Simulation summary

O vacancy in an O-enriched stack of amorphous HfO2 between W(110) electrodes, 6.2 extra O per nm², site in the amorphous HfO2 film with 4 Hf bonds, 5.6 Å from the electrode's outermost plane at interface 2, 8.8×10¹³ cm⁻² by HSE06 (remark: one site in one model; only metastable here; not checked against measurements) => defect formation energy at the electrode Fermi level, referenced to O2 molecules 5.87 eV, oxygen scavenging energy of this site, with the O ending as an interstitial in the electrode interior (negative = favorable) 6.45 eV, ΔE(O: this site → nearer interface), negative if favorable 1.88 eV